gaseous ZrCl2(OiPr), name: dichloro(isopropoxo)zirconium by ωB97M-V//ωB97X-D3(BJ) -> Zr-centred 4d character of the orbital holding the additional electron in the structurally relaxed anion 59 %, Zr-centred 5s character of the orbital holding the additional electron in the structurally relaxed anion 37 %, RMS radius of the excess-electron orbital in the relaxed anion 2.0 Å
Ga-Zn-O in the amorphous phase (Ga:Zn at. ratio 5:1), nearest metal to an H on metal at an O vacancy holding two H (charge 0) by r²SCAN (remark: such values missed their lab check; a learned potential made the glass) -> site-averaged magnitude of the ⁷¹Ga NMR quadrupolar coupling C_Q (4 such Ga sites) 17.6 MHz, smallest magnitude of the ⁷¹Ga quadrupole coupling constant C_Q over 4 sites where the metal is Ga 11.1 MHz, largest absolute ⁷¹Ga NQCC (C_Q) across 4 sites where that atom is Ga 26.2 MHz, site-to-site variation (1σ) in the magnitude of the ⁷¹Ga nuclear quadrupole coupling constant C_Q among 4 gallium sites 6.5 MHz
In-doped 3C-SiC (F-43m, 7.6×10²⁰ cm⁻³, 1.56% of C sites substituted), periodic array of neutral dopants, at the undoped r2SCAN lattice, no spin-orbit coupling by TASK on r2SCAN geometries (remark: not checked against measurements) -> computed doping-induced band gap change between the host-like band edges 0.115 eV
reaction Zn(C2H5)(acac)* → Zn(acac)* + C2H5* on Ir(111), acac: acetylacetonate by r2SCAN+rVV10//rev-vdW-DF2 (remark: the same calculation in rev-vdW-DF2 missed its lab check) -> activation barrier relative to the adsorbed reactant 0.18 eV, transition-state energy referenced to the vapor-phase reactant -3.11 eV
Ge, substitutional Al (Al_Ge), charge -1, no free-carrier scattering, 1e20 defects/cm³ by PBEsol (partly with r2SCAN force constants) + T-matrix and Boltzmann transport (remark: the same calculation in r2SCAN missed its lab check on dopants that give free carriers; the host's gap nearly or wholly closes in this functional) -> κ_lat at 300 K with boundary scattering (L = 20 nm) 6.69 W m-1 K-1, κ_lat at 300 K with boundary scattering (L = 100 nm) 13.6 W m-1 K-1, κ_lat at 300 K with boundary scattering (L = 1000 nm) 24.6 W m-1 K-1
silver at the coincidence interface joining Cu(111) to a graphene bilayer, most stable site, one solute atom per 0.66 nm², matched at 12:13 surface cells, rotated by 16.1°, graphene strained by -1.5% and -1.5% by r2SCAN+rVV10 (remark: an idealized interface, with no sites tried inside the graphene) -> nearest Cu neighbor distance of the Ag solute 2.59 Å, nearest C neighbor distance of the Ag solute 3.05 Å, QTAIM charge of the Ag solute -0.11 e, local magnetic moment of the Ag solute from Hirshfeld analysis 0.00 μB, Voronoi volume V_V of solute Ag 15.5 Å^3
atomic H adlayer on Si-terminated HfSi(210) (b < c < a), 1.07 nm² cell by rev-vdW-DF2 -> work function at a coverage of 7.5 per nm² 4.49 eV, average QTAIM (Bader) charge per adsorbate at 7.5 nm⁻² -0.51 e, work function at a coverage of 13.1 per nm² 4.60 eV, average QTAIM (Bader) charge per adsorbate at 13.1 nm⁻² -0.52 e, work function at a coverage of 15.0 per nm² 4.61 eV, average QTAIM (Bader) charge per adsorbate at 15.0 nm⁻² -0.53 e
gas-phase dissociation Ta(NMe2)5⁻ → Ta(NMe2)4⁻ + NMe2 by ωB97M-V//ωB97X-D3(BJ) (remark: not checked against measurements; the ion is at best metastable) -> D(0 K) 3.05 eV
amorphous Al2O3 film surface with an areal OH density of 7.2/nm², MoO2Cl2 adsorbed on a full inhibitor layer of (dimethylamino)trimethylsilane (bound by SiMe3(NMe2) + H* → SiC3H9* + C2H7N; 2.7 per nm²), 1.11 nm² cell by r2SCAN+rVV10 (remark: one patch of a glass that a learned potential made; the slab has a lower form) -> nearest-neighbour distance from the molecule's O to surface H 1.80 Å, height of the precursor Mo atom above the topmost heavy atom of the undisturbed layer -1.1 Å, Q_Bader(adsorbate) -0.02 e
substitutional C_O in the a-SiO2-based stack between Ru(0001) electrodes, O excess 1.1 nm⁻², 1.1 Å from the electrode's outer plane at interface 1, at a site bonded to 1 Ru + 1 Si, 10.5×10¹³ per cm² by LAK (remark: one site in one model; the defect moves or rebonds away from this site; only its sign was checked against measurements) -> ΔSBH for electrons (positive = increase in effective work function) -0.13 eV
bare W(110) surface, ordered monolayer of the amine C10H6F17N (R-NH2 → RNH2*, R = 1H,1H,2H,2H-perfluorodecyl), 2.36 molecules per nm², 1 per cell by optB88-vdW on rev-vdW-DF2 geometries (remark: not checked against measurements) -> grafting energy per molecule from the vapour onto the ungrafted surface (favourable when negative) -2.37 eV
amorphous SiO2 film surface with an areal OH density of 4.1/nm², reaction O-H* + Ru(dmpd)2 → O-Ru(dmpd)* + Hdmpd (Ru(dmpd)2 = bis(2,4-dimethylpentadienyl)ruthenium) at a full inhibitor layer of bis(dimethylamino)dimethylsilane (bound by SiMe2(NMe2)2 + H* → SiC4H12N* + C2H7N; 2.1 per nm²), less one molecule per cell,, 1.45 nm² cell by ωB97M-V//r2SCAN+rVV10 (remark: not checked against measurements; one patch of a glass that a learned potential made; the reference layer relaxed to a lower form; the slab has a lower form) -> transition-state energy referenced to the reactants at infinite separation 0.51 eV, activation barrier relative to the adsorbed state 1.40 eV, transition-state energy difference between the inhibited and uninhibited surfaces (inhibited − uninhibited, each at its best site) 0.38 eV, reaction energy before product desorption, relative to the separated reactants -0.57 eV, ΔE_r for non-interacting reactants going to non-interacting products 0.99 eV
AlN [P63mc, No. 186], decohesion at a (10-10) layer of interstitial helium atoms, wurtzite structure, 1.62 He per nm² or 1 per 4 primitive cells of the plane, neutral cell, cut between atomic planes 1.79 Å apart, with Al and N outermost on both sides by PBEsol on rescaled r2SCAN geometries (remark: not checked against measurements; may depend on the slab's thickness) -> change in relaxed ideal work of fracture per He atom (energy at the new surface minus that in the bulk, negative if embrittling) -1.96 eV, relative change in relaxed W_sep vs. the pure crystal -10.8 %, relaxed work of separation W_sep (both surfaces combined) 4.18 J/m2
polar Pca2₁ phase of Hf0.5Zr0.5O2 with 6.25 cat.% Ga and compensating vacancies on 1.56% of O sites, (111) film at +1% biaxial strain, one quasi-random Hf15Zr15Ga2O63 cell, lowest unconstrained path found for polarization reversal in 32 formula units by r2SCAN+rVV10 (remark: not checked against measurements) -> switching barrier E_b 30.7 meV per formula unit
the gas-phase reaction WF6 + H2O → WF5(OH) + HF by transition-state theory on PBE0-D3(BJ) (remark: not checked against measurements; the barrier from the reactants' complex may be much higher) -> log10 of the reaction frequency per molecule (s⁻¹) in 100 Pa of co-reactant at 200 °C -5.0, log10 of the reaction frequency per molecule (s⁻¹) in 100 Pa of co-reactant at 300 °C -3.6, log10 of the reaction frequency per molecule (s⁻¹) in 100 Pa of co-reactant at 400 °C -2.7
β-Si3N4(0001) with 6.0 NH2 and 6.0 NH per nm², Hf atom (in C4H12HfN2; bonded to 2 N, and to 3 N of the surface) of the adsorbed product of the step N-H* + N-Hf(NMe2)3* → (N)2Hf(NMe2)2* + HNMe2 (earlier: Hf(NMe2)4 binds at N-H and loses NMe2 as HNMe2), coverage 0.67 per nm² by PBEsol ΔSCF on r2SCAN+rVV10 geometries (remark: its lab check passed, but had no case like this; its calibration, in a metal, may not carry over; the product may have lower forms; less sure for a transition metal in a compound) -> Hf 4f7/2 XPS binding energy referred to the vacuum level of the surface before adsorption and calibrated to a single measured peak 18.96 eV